{"compound": "rearranged, initially bare β-Si3N4(0001) with 1.3 N/nm² each replaced by 3 Br", "system": "reaction N(surface) + 3 HBr(g) → 3 Br(surface) + NH3(g), 1.50 nm² cell", "method": "HSE06//r2SCAN+rVV10", "remark": "not checked against measurements; a rebuilt layer, which a real surface needn't reach; its edge-sharing tetrahedra may be unusually reactive", "mean energy change of the reaction on going from zero to this coverage [eV]": -6.70, "mean differential reaction energy over the coverage step from 0.7 per nm² to this coverage [eV]": -7.39}
{"compound": "restructured pre-fluorinated w-ZnO(10-10) carrying F, after O-to-F exchange of 1.5 O nm⁻² at 2 F per O removed", "system": "reaction O(surface) + 2 HF(g) → 2 F(surface) + H2O(g), 1.34 nm² cell", "method": "RPBE//r2SCAN+rVV10", "remark": "not checked against measurements; a rebuilt layer, which a real surface needn't reach", "mean energy change of the reaction on going from zero to this coverage [eV]": 0.13, "mean differential reaction energy over the coverage step from 0.7 per nm² to this coverage [eV]": 0.67}
{"compound": "TiN(100) slab, initially bare, with I surface coverage of 11.2 atoms per square nanometre", "system": "reaction I(g) → I(surface), 0.71 nm² cell", "method": "RPBE//r2SCAN+rVV10", "remark": "not checked against measurements; a rebuilt layer, which a real surface needn't reach", "mean energy change of the reaction on going from zero to this coverage [eV]": -1.42}
{"compound": "initially bare α-MoO3(010), after adsorbing 10.8 HCl per nm²", "system": "reaction HCl(g) → HCl(surface, split or whole), 1.29 nm² cell", "method": "r2SCAN+rVV10", "remark": "not checked against measurements; a rebuilt layer, which a real surface needn't reach; the slab may be too thin", "mean energy change of the reaction on going from zero to this coverage [eV]": -0.41, "mean differential reaction energy over the coverage step from 7.0 per nm² to this coverage [eV]": -0.38}
{"compound": "initially bare Ir(100), after adsorbing 13.6 F per nm²", "system": "reaction HF(g) → F(surface) + 1/2 H2(g), 1.18 nm² cell", "method": "RPBE//r2SCAN+rVV10", "remark": "r2SCAN+rVV10 missed its lab check", "mean energy change of the reaction on going from zero to this coverage [eV]": 0.52}
{"compound": "initially bare anatase TiO2(001), after adsorbing 5.5 HCl per nm²", "system": "reaction HCl(g) → HCl(surface, split or whole), 1.28 nm² cell", "method": "HSE06//r2SCAN+rVV10", "remark": "not checked against measurements; a rebuilt layer, which a real surface needn't reach; the starting surface has a lower form", "mean energy change of the reaction on going from zero to this coverage [eV]": -1.28, "mean differential reaction energy over the coverage step from 3.1 per nm² to this coverage [eV]": -0.59}
{"compound": "initially bare 4H-SiC(11-20), after adsorbing 0.9 S per nm²", "system": "reaction S(g) → S(surface), 1.07 nm² cell", "method": "r2SCAN+rVV10", "remark": "this method missed its lab check on metals", "mean energy change of the reaction on going from zero to this coverage [eV]": -4.52}
{"compound": "initially bare Au(111), after adsorbing 4.6 Cl per nm²", "system": "reaction Cl(g) → Cl(surface), 0.87 nm² cell", "method": "rev-vdW-DF2//r2SCAN+rVV10", "remark": "r2SCAN+rVV10 missed its lab check", "mean energy change of the reaction on going from zero to this coverage [eV]": -2.44}
{"compound": "ZrN(100) slab, initially bare, with Br surface coverage of 14.3 atoms per square nanometre", "system": "reaction 1/2 Br2(g) → Br(surface), 0.84 nm² cell", "method": "rev-vdW-DF2//r2SCAN+rVV10", "remark": "not checked against measurements; a rebuilt layer, which a real surface needn't reach; its electronic state is in doubt", "mean energy change of the reaction on going from zero to this coverage [eV]": -1.69, "mean differential reaction energy over the coverage step from 9.5 per nm² to this coverage [eV]": -0.81}
{"compound": "α-quartz SiO2(10-10) with 7.6 vicinal silanols per nm², after replacing 2.3 OH per nm² by Cl", "system": "reaction OH(surface) + HCl(g) → Cl(surface) + H2O(g), 1.31 nm² cell", "method": "rev-vdW-DF2//r2SCAN+rVV10", "remark": "not checked against measurements", "mean energy change of the reaction on going from zero to this coverage [eV]": 0.46, "mean differential reaction energy over the coverage step from 0.8 per nm² to this coverage [eV]": 0.44}
{"compound": "initially bare NbN(100) with 1.3 × 10¹⁴ N cm⁻² replaced by O", "system": "reaction N(surface) + H2O(g) + 1/2 H2(g) → O(surface) + NH3(g), 0.78 nm² cell", "method": "r2SCAN+rVV10", "remark": "not checked against measurements; a rebuilt layer, which a real surface needn't reach", "mean energy change of the reaction on going from zero to this coverage [eV]": -0.27}
{"compound": "fluorinated monoclinic ZrO2(001), with 7.5 bridging F per nm², after replacing 2.8 O per nm² by 2 F each", "system": "reaction O(surface) + 2 HF(g) → 2 F(surface) + H2O(g), 1.07 nm² cell", "method": "RPBE//r2SCAN+rVV10", "remark": "not checked against measurements; a rebuilt layer, which a real surface needn't reach", "mean energy change of the reaction on going from zero to this coverage [eV]": -1.20, "mean differential reaction energy over the coverage step from 1.9 per nm² to this coverage [eV]": -1.11}
{"compound": "Co(0001) slab, initially bare, with Cl surface coverage of 6.3 atoms per square nanometre", "system": "reaction 1/2 Cl2(g) → Cl(surface), 0.63 nm² cell", "method": "rev-vdW-DF2//r2SCAN+rVV10", "remark": "r2SCAN+rVV10 missed its lab check", "mean energy change of the reaction on going from zero to this coverage [eV]": -2.36, "mean differential reaction energy over the coverage step from 4.8 per nm² to this coverage [eV]": -2.36}
{"compound": "(010) surface of NiSi (indexed in Pnma with b as the shortest axis), initially clean, following adsorption of 10.6 oxygen atoms per nm²", "system": "reaction O(g) → O(surface), 1.13 nm² cell", "method": "r2SCAN+rVV10", "remark": "not checked against measurements; a rebuilt layer, which a real surface needn't reach; the starting surface has a lower form", "mean energy change of the reaction on going from zero to this coverage [eV]": -6.93}
{"compound": "Al(100) slab, initially bare, with Br surface coverage of 6.3 atoms per square nanometre", "system": "reaction Br(g) → Br(surface), 1.27 nm² cell", "method": "r2SCAN+rVV10", "remark": "this method missed its lab check; a rebuilt layer, which a real surface needn't reach", "mean energy change of the reaction on going from zero to this coverage [eV]": -3.20}
{"compound": "Si(111), with one H on each top Si atom, after adsorbing 3.5 H per nm²", "system": "reaction 1/2 H2(g) → H(surface), 1.15 nm² cell", "method": "rev-vdW-DF2//r2SCAN+rVV10", "remark": "r2SCAN+rVV10 missed its lab check on metals; a rebuilt layer, which a real surface needn't reach", "mean energy change of the reaction on going from zero to this coverage [eV]": 0.19, "mean differential reaction energy over the coverage step from 1.7 per nm² to this coverage [eV]": 0.09}
{"compound": "initially bare Nb(110), after adsorbing 3.3 I per nm²", "system": "reaction HI(g) → I(surface) + 1/2 H2(g), 0.92 nm² cell", "method": "RPBE//r2SCAN+rVV10", "remark": "r2SCAN+rVV10 missed its lab check", "mean energy change of the reaction on going from zero to this coverage [eV]": -2.38}
{"compound": "initially bare rutile SnO2(110), after replacing 2.3 O per nm² by S", "system": "reaction O(surface) + 1/2 S2(g) → S(surface) + 1/2 O2(g), 1.29 nm² cell", "method": "HSE06//r2SCAN+rVV10", "remark": "not checked against measurements; sensitive to the slab's thickness", "mean energy change of the reaction on going from zero to this coverage [eV]": 0.99}
{"compound": "W(110) slab, initially bare, with I surface coverage of 4.7 atoms per square nanometre", "system": "reaction 1/2 I2(g) → I(surface), 0.85 nm² cell", "method": "RPBE//r2SCAN+rVV10", "remark": "r2SCAN+rVV10 missed its lab check", "mean energy change of the reaction on going from zero to this coverage [eV]": -1.90, "mean differential reaction energy over the coverage step from 3.5 per nm² to this coverage [eV]": -1.82}
{"compound": "initially bare CoSi2(111), ending in a Si-Co-Si trilayer, after adsorbing 3.6 N per nm²", "system": "reaction N(g) → N(surface), 1.10 nm² cell", "method": "rev-vdW-DF2//r2SCAN+rVV10", "remark": "not checked against measurements; a rebuilt layer, which a real surface needn't reach; this coverage is unstable against its neighbours, or a lower structure was missed", "mean energy change of the reaction on going from zero to this coverage [eV]": -5.45}
{"compound": "initially bare Ge(100), with buckled dimers (p(2×2)), after adsorbing 3.1 S per nm²", "system": "reaction 1/2 S2(g) → S(surface), 1.28 nm² cell", "method": "rev-vdW-DF2//r2SCAN+rVV10", "remark": "r2SCAN+rVV10 missed its lab check on metals; a rebuilt layer, which a real surface needn't reach", "mean energy change of the reaction on going from zero to this coverage [eV]": -1.65, "mean differential reaction energy over the coverage step from 1.6 per nm² to this coverage [eV]": -1.57}
{"compound": "diamond(100)-(2×1), with one H on each dimer atom, after replacing 11.9 H per nm² by Cl", "system": "reaction H(surface) + HCl(g) → Cl(surface) + H2(g), 1.01 nm² cell", "method": "RPBE//r2SCAN+rVV10", "remark": "r2SCAN+rVV10 missed its lab check on metals", "mean energy change of the reaction on going from zero to this coverage [eV]": 1.97, "mean differential reaction energy over the coverage step from 7.9 per nm² to this coverage [eV]": 3.59}
{"compound": "initially bare GaAs(110), after adsorbing 4.4 F per nm²", "system": "reaction 1/2 F2(g) → F(surface), 1.35 nm² cell", "method": "rev-vdW-DF2//r2SCAN+rVV10", "remark": "r2SCAN+rVV10 missed its lab check on metals; a rebuilt layer, which a real surface needn't reach", "mean energy change of the reaction on going from zero to this coverage [eV]": -3.33, "mean differential reaction energy over the coverage step from 3.0 per nm² to this coverage [eV]": -3.11}
{"compound": "hydroxylated MgO(111) surface (13.1 bridging OH per nm²) after adsorption of 6.6 HCl per nm²", "system": "reaction HCl(g) → HCl(surface, split or whole), 0.92 nm² cell", "method": "RPBE//r2SCAN+rVV10", "remark": "not checked against measurements; a rebuilt layer, which a real surface needn't reach", "mean energy change of the reaction on going from zero to this coverage [eV]": -0.47, "mean differential reaction energy over the coverage step from 4.4 per nm² to this coverage [eV]": -0.67}
{"compound": "reconstructed hydroxylated tetragonal SrTiO3(001), SrO-terminated, with OH bridging two Sr and lattice OH, after replacing 0.8 OH per nm² by F", "system": "reaction OH(surface) + 1/2 F2(g) → F(surface) + 1/2 O2(g) + 1/2 H2(g), 1.21 nm² cell", "method": "RPBE//r2SCAN+rVV10", "remark": "not checked against measurements", "mean energy change of the reaction on going from zero to this coverage [eV]": -1.16}
{"compound": "rearranged form of bare C54-TiSi2(001), after adsorbing 23.0 O per nm²", "system": "reaction H2O(g) → O(surface) + H2(g), 1.57 nm² cell", "method": "rev-vdW-DF2//r2SCAN+rVV10", "remark": "not checked against measurements; a rebuilt layer, which a real surface needn't reach", "mean energy change of the reaction on going from zero to this coverage [eV]": -1.74}
{"compound": "initially bare Rh(111), after adsorbing 4.0 O per nm²", "system": "reaction 1/2 O2(g) → O(surface), 0.75 nm² cell", "method": "rev-vdW-DF2//r2SCAN+rVV10", "remark": "r2SCAN+rVV10 missed its lab check; r2SCAN+rVV10's magnetism here may be an artefact", "mean energy change of the reaction on going from zero to this coverage [eV]": -2.19, "mean differential reaction energy over the coverage step from 1.3 per nm² to this coverage [eV]": -2.17}
{"compound": "initially bare GaN(10-10), after replacing 4.1 N per nm² by 3 F each", "system": "reaction N(surface) + 3/2 F2(g) → 3 F(surface) + 1/2 N2(g), 0.99 nm² cell", "method": "HSE06//r2SCAN+rVV10", "remark": "not checked against measurements", "mean energy change of the reaction on going from zero to this coverage [eV]": -10.80}
{"compound": "(0001) face of hexagonal La2O3, initially bare, after each of 1.7 O per nm² is replaced by 2 Br", "system": "reaction O(surface) + 2 HBr(g) → 2 Br(surface) + H2O(g), 1.20 nm² cell", "method": "HSE06//r2SCAN+rVV10", "remark": "not checked against measurements", "mean energy change of the reaction on going from zero to this coverage [eV]": -2.69, "mean differential reaction energy over the coverage step from 0.8 per nm² to this coverage [eV]": -2.70}
{"compound": "InP(110) slab, initially bare, with I surface coverage of 8.2 atoms per square nanometre", "system": "reaction I(g) → I(surface), 1.47 nm² cell", "method": "HSE06//r2SCAN+rVV10", "remark": "r2SCAN+rVV10 missed its lab check on metals; a rebuilt layer, which a real surface needn't reach", "mean energy change of the reaction on going from zero to this coverage [eV]": -1.98}
{"compound": "Ag(111) slab, initially bare, with Br surface coverage of 6.9 atoms per square nanometre", "system": "reaction HBr(g) → Br(surface) + 1/2 H2(g), 0.86 nm² cell", "method": "rev-vdW-DF2//r2SCAN+rVV10", "remark": "r2SCAN+rVV10 missed its lab check; a rebuilt layer, which a real surface needn't reach", "mean energy change of the reaction on going from zero to this coverage [eV]": -0.93}
{"compound": "initially bare cubic TaN(100), after replacing 5.2 N per nm² by 2 O each", "system": "reaction N(surface) + 2 H2O(g) → 2 O(surface) + NH3(g) + 1/2 H2(g), 0.77 nm² cell", "method": "RPBE//r2SCAN+rVV10", "remark": "not checked against measurements; a rebuilt layer, which a real surface needn't reach; the slab may be too thin; the starting surface has a lower form", "mean energy change of the reaction on going from zero to this coverage [eV]": -2.96, "mean differential reaction energy over the coverage step from 2.6 per nm² to this coverage [eV]": -2.97}